Calculated properties

crystal & space group & system & theory & remark & result \\
\hline
triclinic Bi5Ru3 & P-1 & - & r2SCAN+rVV10 & - & theoretical density 10.15 g/cm3; ΔE vs. competing phases 51 meV/atom; cohesive energy per atom 4.05 eV atom⁻¹; DOS(EF) 0.37 per eV per atom \\
rhombohedral MgBa6F14 & R-3 & - & HSE & - & calculated Eg 8.44 eV \\
tetragonal Al2CoS4 & I-42m & - & r2SCAN+rVV10 & - & magnetic moment per atom 0.00 μ_B/atom \\
tetragonal Ga2PdTe4 & I4/m & spin-unpolarized & r2SCAN+rVV10 & - & average volume per atom 29.1 Å3/atom \\
orthorhombic tungsten telluride & Pnnm & - & r2SCAN+rVV10 & - & magnetic moment per atom 0.00 μ_B/atom \\
monoclinic Zn3TeSe2O4 & P21 & - & r2SCAN+rVV10 & - & average volume per atom 16.2 Å3/atom \\
tetragonal Cu2RaO3 & I41/amd & - & r2SCAN+U & - & bulk modulus 103 GPa \\
orthorhombic Th5NiN4(131) surface & Cmcm & spin-unpolarized & r²SCAN & - & vacuum work function 2.57 eV \\
trigonal Sc2SiTe5 & P-31m & - & r2SCAN+rVV10 & - & average volume per atom 30.4 Å3/atom \\
tetragonal CuFe2Zr & I4/mmm & - & r²SCAN & the magnetic order is undecided & magnetic moment per atom 0.00 μ_B/atom \\
monoclinic FeAg2SbC2O4F12(101) surface & Cm & - & r2SCAN+rVV10 & - & surface formation energy 0.28 J m-2 \\
monoclinic VRhOF4 & Cc & - & r2SCAN+U & - & average volume per atom 11.3 Å3/atom \\